{"formula": "low-cristobalite SiO2 (101) facet terminated by single silanols at 4.9/nm²", "case": "N atom (in a molecule with no bond to the surface; bonded to 2 C and Si; accepting an H bond from O) of intact adsorbed SiH(NMe2)3, areal coverage of 0.61 per square nanometer", "xc": "r2SCAN ΔSCF on r2SCAN+rVV10 geometries", "remark": "not checked against measurements", "core-level N 1s binding-energy shift (relative to N bonded to 2 C and Si in gaseous SiH(NMe2)3) [eV]": 0.36, "initial-state part of the N 1s shift (relative to N bonded to 2 C and Si in gaseous SiH(NMe2)3) [eV]": 1.07, "final-state (screening) part of the N 1s shift (relative to N bonded to 2 C and Si in gaseous SiH(NMe2)3) [eV]": -0.71}
{"formula": "amorphous Si3N4 with NH2 and NH surface densities of 4.3 and 4.3 nm⁻², respectively", "case": "N atom (in C6H18HfN3; bonded to 2 C and Hf, and to Si of the surface) of the adsorbed product of the step N-H* + Hf(NMe2)4 → N-Hf(NMe2)3* + HNMe2, areal coverage of 0.86 per square nanometer", "xc": "r2SCAN ΔSCF on r2SCAN+rVV10 geometries", "remark": "not checked against measurements; one small patch, and a learned potential made the glass; the surface is metastable, as it has a lower form; the product may have lower forms", "core-level N 1s binding-energy shift (relative to N bonded to 2 C and Hf in gaseous Hf(NMe2)4) [eV]": -0.37, "initial-state part of the N 1s shift (relative to N bonded to 2 C and Hf in gaseous Hf(NMe2)4) [eV]": 0.64, "final-state (screening) part of the N 1s shift (relative to N bonded to 2 C and Hf in gaseous Hf(NMe2)4) [eV]": -1.01}